Computed values

Formula  Method  Result
R3m MoS$_2$ (0001)/Fm-3m LiBr (100)  r²SCAN+rVV10 with HSE06 band edges  valence-band offset (film minus the substrate) 1.37 eV; conduction-band offset (film minus the substrate) -3.35 eV
Fm-3m Rh (111)/P2$_1$2$_1$2$_1$ BaSiO$_3$ (001) interface  r²SCAN+rVV10  minimum distance across the interface d$_{min}$ 2.16 angstrom; interface dipole potential step ΔV 2.26 eV